Simulation summary

| formula | space group | theory | remark | highest Γ-point phonon frequency [cm^-1] |
|---|---|---|---|---|
| SrV10O15 | Cmce | PBEsol | without LO-TO splitting | 743 |
| Ti<sub>4</sub>C<sub>3</sub>Bi | R-3m | PET-OMAD-S (machine-learned potential) | without LO-TO splitting | 654 |
| Au<sub>2</sub>Zr<sub>3</sub> | I4/mmm | PET-MAD-S 1.6 (machine-learned potential) | without LO-TO splitting | 185 |
| CTe<sub>2</sub> | Pnma | r2SCAN+D3(BJ) | without LO-TO splitting | 1125 |
| In<sub>2</sub>TeSe | P6<sub>3</sub>mc | PET-MAD-S 1.6+D3(BJ) (machine-learned potential) | without LO-TO splitting | 218 |
| Sr<sub>4</sub>Te<sub>3</sub> | R-3m | GAM | without LO-TO splitting | 143 |
| Mo<sub>2</sub>Ru<sub>2</sub>Si<sub>3</sub>Ge | P4mm | PET-OMat-S (machine-learned potential) | without LO-TO splitting | 408 |
| RhCoZrMg | P-42m | PBEsol | without LO-TO splitting | 341 |